First-principles data

crystal; symmetry; functional; result
F6LiNiZn; P4_2nm, no. 102; r2SCAN+U; Ni atomic magnetic moment μ(Ni) 0.95 μ_B
KPtO3; R-3; r²SCAN; "Pt-projected spin moment magnitude from a calculation with spin-orbit coupling 0.30 μ_B; O-projected spin moment magnitude from a calculation with spin-orbit coupling 0.16 μ_B; total ms (with SOC) 0.93 μB per formula unit"
In4NiYb; Cmcm, no. 63; r²SCAN; "CIELAB lightness 84; a* 0.00; CIELAB yellow-blue coordinate b* 2; chroma C* 2"
KTl2CdCl5; Immm; r2SCAN+rVV10 shifted to the HSE06 gap; "threshold energy for direct absorption of 1 per micrometer 4.19 eV; calculated absorption onset relative to the band gap 0.14 eV; threshold energy for direct absorption of 10 per micrometer 5.04 eV; 589 nm absorption coefficient due to k-conserving transitions 0.00 per μm; photovoltaic efficiency limit of a 0.5 μm film from direct optical transitions 0.0 %"
Ir5RhW2; Amm2, no. 38; r²SCAN; "real relative permittivity (n² − k²) at 633 nm 18; ε2 at 633 nm 32"
GdO8P2Tb; I-4m2, no. 119; r²SCAN; Gd site magnetic moment without the 4f moments on Tb 6.88 μ_B
SrNi5Sb3; Cmcm; r²SCAN; DOS at EF with SOC 0.51 per eV per atom
Ca3Mg4Pt4; Immm, no. 71; r²SCAN; "ε2^inter(0.5 eV) 88; ε2^inter(0.75 eV) 37; ε2^inter(1 eV) 30; ε2^inter(1.25 eV) 29; ε2^inter(1.5 eV) 24; ε2^inter(2 eV) 14"
CrFe2O4; P4_1, no. 76; r2SCAN+U; K0 196 GPa
PZr3; Pnma, no. 62; r²SCAN; "electric field gradient Vzz at P 1.76 ×10²¹ V/m²; (Vxx − Vyy)/Vzz at the P site 0.53"
C15H24N2O4; P1, no. 1; r2SCAN+rVV10; "ΔE_hull 94 meV per atom; crystal binding energy relative to isolated atoms 4.61 eV/atom; ρ_calc 1.37 g/cm^3"
Zr8C3N4; C2/m; r²SCAN; "stiffness coefficient c44 153 GPa; stiffness coefficient c55 151 GPa; stiffness coefficient c66 147 GPa; stiffness coefficient c15 1.3 GPa; stiffness coefficient c25 -0.3 GPa; stiffness coefficient c35 1.2 GPa"
BaNiO5Tb2; Immm, no. 71; r2SCAN+U; "G-modulus 75.5 GPa; Young's modulus 193 GPa; Poisson's ratio ν 0.28; ρ_calc 7.93 g/cm^3; bulk modulus 145 GPa; elastic anisotropy index Aᵁ 0.60"
B2EuO6Zr; R-3, no. 148; r²SCAN; "NN B–O separation 1.37 Å; NN Zr–O separation 2.10 Å; NN Eu–O separation 2.56 Å"
Rb3LiCu2Br8; P-3m1; r2SCAN+rVV10; average volume per atom 30.8 Å^3/atom
C8H20Br2N2; P21/c; r2SCAN+rVV10; "carbon 2p occupation number per atom 3.0; occupied C 2p band centre relative to the VBM -5.66 eV; hydrogen 1s occupation number per atom 0.6; occupied H 1s band centre relative to the VBM -5.63 eV; nitrogen 2p occupation number per atom 2.4; occupied N 2p band centre relative to the VBM -6.48 eV"
AgP2Se6V; P1, no. 1; r2SCAN+rVV10 shifted to the HSE06 gap; "calculated absorption onset relative to the band gap 0.04 eV; threshold energy for direct absorption of 10 per micrometer 2.83 eV; 589 nm absorption coefficient due to k-conserving transitions 4.5 per μm; photovoltaic efficiency limit of a 0.5 μm film from direct optical transitions 29.7 %"
LiMgPb2; P4/mmm, no. 123; r²SCAN; average volume per atom 24.1 Å^3/atom
Al4As2BaO12; I4/m, no. 87; r²SCAN; "barium 5p occupation number per atom 5.9; occupied Ba 5p band centre relative to the VBM -10.54 eV; aluminum 3p occupation number per atom 0.7; occupied Al 3p band centre relative to the VBM -4.03 eV; arsenic 4s occupation number per atom 0.7; occupied As 4s band centre relative to the VBM -9.46 eV"
C6H4N2O; P2_1/c, no. 14; r2SCAN+rVV10; "electron density-of-states effective mass 11 mₑ; effective DOS Nc (T = 300 K) 9.5e+20 cm^-3; splitting between the lowest and second-lowest conduction bands 0.00 eV; mh 4.4 mₑ; density-of-states mass md* for holes 5.9 mₑ; Nv at 300 K 3.6e+20 cm^-3"
CoY3Zn2; Pnma, no. 62; r²SCAN; ΔEf -0.27 eV/atom
CoFeIrV; Pmmm, no. 47; r²SCAN; "orbital-resolved DOS at EF for V 3d (eV⁻¹ per V atom) 0.65; orbital-resolved DOS at EF for Fe 3d (eV⁻¹ per Fe atom) 0.51; orbital-resolved DOS at EF for Co 3d (eV⁻¹ per Co atom) 1.11; orbital-resolved DOS at EF for Ir 5d (eV⁻¹ per Ir atom) 0.47"
NiZn4; I4/m, no. 87; r²SCAN; "G-modulus 49.9 GPa; Young's modulus 132 GPa; Poisson's ratio ν 0.32; ρ_calc 8.28 g/cm^3; bulk modulus 124 GPa; elastic anisotropy index Aᵁ 1.9"
Ga2La3Pt6; Im-3m, no. 229; r²SCAN; "μ0M 0.046 T; spin polarization at the Fermi level 46 %"
Na3CrPu2Se6; C2/m; r²SCAN; ΔEf -1.52 eV/atom
I6K2RbTl3; C2/m, no. 12; r2SCAN+rVV10; "effective mass of holes in a direction inclined at 16° to [10−1] 1.2 mₑ; hole effective mass along the b axis 2.5 mₑ; effective mass of holes in a direction inclined at 25° to [101] 2.9 mₑ"
Cl2INbO; C2, no. 5; r2SCAN+rVV10; E(VB) − E(VB−1) 0.12 eV
Cl2Cs2I4Zr; C2/m, no. 12; HSE; "calculated smallest direct gap 2.94 eV; calculated band gap with SOC 2.74 eV; calculated direct band gap with SOC 2.75 eV"
At3Br3Zr2; P-62m, no. 189; r2SCAN+rVV10; "me* in the ab plane 0.97 mₑ; electron effective mass me* along the c direction 2.9 mₑ"
RbAgAu2S2; C2/m; r2SCAN+rVV10; "stiffness coefficient c11 55.1 GPa; stiffness coefficient c12 18.1 GPa; stiffness coefficient c13 14.7 GPa; stiffness coefficient c22 29.4 GPa; stiffness coefficient c23 15.5 GPa; stiffness coefficient c33 19.4 GPa"
C2O4Pb; P-1, no. 2; HSE; calculated bandgap energy 4.15 eV
C4H4CuN2O4Re; P21/c; r2SCAN+rVV10; average electron effective mass 2.40 mₑ